Calculations on the reaction Al* + 3 F* + 2 HCOOH(g) → Al vacancy + AlF(HCOO)2(g) + 2 HF(g) at a top Al atom (originally bonded to 2 O and 2 F) on amorphous Al2O3 with 7.2 F per nm² (1.11 nm² cell) with HSE06-D3(BJ)//r²SCAN+rVV10 (remark: r2SCAN+rVV10 missed its lab check on which materials etch; one patch of a glass that a learned potential made; the surface is metastable, as it has a lower form) yield a ΔE_overall per atom removed of 3.00 eV.

With LDA, we obtain for monoclinic (P21/c) ZrO2 with Al on 6.25% of the cation sites, Gd on 6.25% of the cation sites and compensating vacancies on 3.12% of the O sites (stress-free, one quasi-random Zr28Al2Gd2O62 cell) (remark: not checked against measurements) a ⟨ε∞⟩ of 5.10.

With LAK + defect scattering theory, we obtain for a missing Al atom (V_Al) in Ni5Al3 [No. 65] (the 4j Al site, with the a axis shorter than b) (remark: not checked against measurements) a Tr(Δρ0)/(3c) (c → 0) of 12.6 μΩ cm per at.%.

Calculations on F_O in amorphous In-Zn oxide (In:Zn = 2:1) (at an O site originally bonded to Zn at 1.90 Å, In at 2.05 Å, In at 2.08 Å) with r2SCAN (remark: a learned potential made the glass; not checked against measurements; one site in one model) yield a reaction energy Er for occupying the vacant O site from ½F2 (charge state going from 0 to +1, electron chemical potential at the CBM, negative if downhill) of -4.58 eV and a reaction energy Er for occupying the vacant O site from ½F2 (charge state going from +2 to +1, electron chemical potential at the CBM, negative if downhill) of -3.54 eV.

Calculations on an interstitial Ga atom in fluorinated silicate glass (SiOF) containing 7% F (charge +3, Fermi level at mid-gap, mean over cells' lowest sites) with r²SCAN+rVV10 on r²SCAN geometries (remark: not checked against measurements; the glass is a bond-switching model) yield a dissolution energy relative to bulk Ga of 7.36 eV and an insertion energy relative to an isolated Ga atom of 4.33 eV.

Calculations on the gas-phase ion-pair formation e⁻ + TaOCl2 → TaOCl⁺ + Cl⁻ + e⁻ with PBE0-D3(BJ)//ωB97X-D3(BJ) (remark: not checked against measurements) yield a reaction threshold energy from thermochemistry at 0 K of 9.63 eV.

With r²SCAN + Landauer transport, we obtain for the Σ3 (111)[1-10] symmetric tilt grain boundary in bcc Nb (remark: this method missed its lab check; a lower structure of the clean boundary exists; may not be converged) a resistance-area product of 0.434 fΩ m², an electron reflection coefficient R (mean) of 44.9 % and a Landauer–Büttiker conductance per unit area of 1.034 ×10¹⁵ S/m².

With HSE06 on r²SCAN+rVV10 geometries, we obtain for the GaSe(1L)/Ga2Se3(1L) stack (polar Ga2Se3, α-In2Se3 prototype) (1×1 on 1×1 cells, the polar layer strained to fit, the polar layer's dipole towards GaSe, which lies on its fourfold side) (remark: not checked against measurements) a valence band edge relative to the vacuum level above the top surface (at 0.28 of the distance from Γ to M) of -5.238 eV, a proportion of the valence-band-edge state localised in layer 1 from the bottom of 100 %, a proportion of the valence-band-edge state localised in layer 2 from the bottom of 0.00 %, a zone-center conduction-band minimum (CBM) measured from the upper-surface vacuum level of -3.526 eV, a projected weight of the lowest-energy conduction band state on layer 1 from the bottom of 42 % and a projected weight of the lowest-energy conduction band state on layer 2 from the bottom of 58 %.

Calculations on gaseous SiEt2Cl2 (name: dichlorodiethylsilane) with binary-encounter-Bethe (BEB) theory on Hartree-Fock orbitals with an ωB97M-V threshold (remark: not checked against measurements) yield a total EI cross section (12 eV) of 0.219 Å², a total EI cross section (15 eV) of 1.82 Å², a total EI cross section (20 eV) of 6.38 Å², a total EI cross section (30 eV) of 13.0 Å², a total EI cross section (50 eV) of 18.5 Å² and a total EI cross section (70 eV) of 19.6 Å².

Calculations on vacancy-trapped hydrogen in Cu [No. 225] (H next to 5 Cu) with r2SCAN (remark: rough, from a coarse k-mesh) yield a relaxation volume ΔV_rel of -1.2 Å3.

With r²SCAN+rVV10//rev-vdW-DF2, we obtain for *NO → *N + *O on the mixed N/Ti-terminated TiN(100) surface (remark: not checked against measurements) a reaction energy at infinite separation of the adsorbed species of -1.26 eV.

With r²SCAN+rVV10, we obtain for the etch step (*Si)2(*SiF)SnF + HF(g) → (*Si)(*SiF)SnF2 + *SiH (HF breaking the Sn-Si back bond; Sn in place of the reacting Si atom) on silicon (100) surface in the 2×1 reconstruction with one fluorine atom at each end of every dimer (1.18 nm² cell) (remark: its k-points omit Γ, so the gap may be too wide) an energy of the highest occupied state of the initial slab, referenced to vacuum of -6.86 eV and a vacuum-referenced lowest unoccupied eigenvalue of the slab prior to the step of -5.47 eV.